First-principles data

At the RPBE on r²SCAN geometries level, Cd dissolved in Pd₂Si (P-62m, no. 189) (chemical potentials bounded by the elemental phases or spontaneous vacancy formation, competing compounds not considered) (remark: not checked against measurements; this route is in doubt) shows an equilibrium activation energy of diffusion as an interstitial, from its most stable site (Pd-rich) of 5.12 eV and an equilibrium activation energy of diffusion as an interstitial, from its most stable site (Si-rich) of 4.08 eV.
According to r²SCAN, Au dissolved in ZrSi₂ (Cmcm, no. 63) (chemical potentials bounded by the elemental phases or spontaneous vacancy formation, competing compounds not considered) (remark: not checked against measurements) has an equilibrium activation energy of diffusion as an interstitial, from its most stable site (Zr-rich) of 4.56 eV and an equilibrium activation energy of diffusion as an interstitial, from its most stable site (Si-rich) of 3.77 eV.
According to PBEsol on r²SCAN geometries, Ir dissolved in Nb (Im-3m, no. 229) (remark: the same calculation in r2SCAN missed its lab check) has an equilibrium activation energy of diffusion as an interstitial, from its most stable site of 4.14 eV.
According to optB86b-vdW on r²SCAN geometries, In dissolved in TiSi₂ (Cmcm, no. 63) (chemical potentials bounded by the elemental phases or spontaneous vacancy formation, competing compounds not considered) (remark: not checked against measurements; a lower, disordered structure isn't counted; this route is in doubt) has an equilibrium activation energy of diffusion as an interstitial, from its most stable site (Ti-rich) of 7.24 eV and an equilibrium activation energy of diffusion as an interstitial, from its most stable site (Si-rich) of 6.39 eV.